{"formula": "trigonal SrY2Zr6N9", "sg": "No. 164", "xc": "r2SCAN", "shear modulus [GPa]": 150, "Young's modulus [GPa]": 364}
{"formula": "hexagonal TiWPd6", "sg": "No. 194", "xc": "r2SCAN", "shear modulus [GPa]": 87, "Young's modulus [GPa]": 230}
{"formula": "tetragonal Cu2W4O11Te2", "sg": "No. 139", "xc": "r2SCAN", "shear modulus [GPa]": 65, "Young's modulus [GPa]": 167}
{"formula": "ε-Bi2O3", "lab value": "Bi2O3 (β (tetragonal)): Young's modulus 90 GPa (490 nm film on fused quartz, (021) oriented, nanoindentation)", "xc": "PBEsol", "shear modulus [GPa]": 25, "Young's modulus [GPa]": 57}
{"formula": "orthorhombic RuIr3O8", "sg": "No. 71", "xc": "r2SCAN", "shear modulus [GPa]": 108, "Young's modulus [GPa]": 287}
{"formula": "monoclinic Li4Zr9N12", "sg": "No. 12", "xc": "r2SCAN", "shear modulus [GPa]": 100, "Young's modulus [GPa]": 252}
{"formula": "rhombohedral Sc3Nb2N4S2", "sg": "No. 166", "xc": "r2SCAN", "shear modulus [GPa]": 60, "Young's modulus [GPa]": 146}
{"formula": "RbNi3In4", "sg": "R-3m", "xc": "r2SCAN+rVV10", "shear modulus [GPa]": 25, "Young's modulus [GPa]": 61}
{"formula": "orthorhombic Zr3Ni5Pd4", "sg": "No. 38", "xc": "r2SCAN", "shear modulus [GPa]": 69, "Young's modulus [GPa]": 185}
{"formula": "orthorhombic Th2Tc2FeCoSi4", "sg": "No. 72", "xc": "r2SCAN", "shear modulus [GPa]": 66, "Young's modulus [GPa]": 173}
{"formula": "cubic LaAcCoAlO6", "sg": "No. 216", "xc": "r2SCAN", "shear modulus [GPa]": 134, "Young's modulus [GPa]": 332}
{"formula": "rhombohedral Sc2TeS2", "sg": "No. 166", "xc": "r2SCAN", "shear modulus [GPa]": 15, "Young's modulus [GPa]": 37}
{"formula": "monoclinic Y2Al2C3", "sg": "No. 12", "xc": "r2SCAN", "shear modulus [GPa]": 80, "Young's modulus [GPa]": 195}
{"formula": "triclinic Tl(IO3)(SeO4)", "sg": "No. 2", "xc": "r2SCAN+rVV10", "shear modulus [GPa]": 15, "Young's modulus [GPa]": 38}
{"formula": "tetragonal TiCu5In2", "sg": "No. 123", "xc": "r2SCAN", "shear modulus [GPa]": 40, "Young's modulus [GPa]": 107}